{"formula": "ordered Zn0.25Cd0.75Cl1.5Br0.5", "sg": "P3m1", "xc": "PET-MAD-S 1.6+D3(BJ) (machine-learned potential)", "mean atomic volume [Å³ per atom]": 24.7}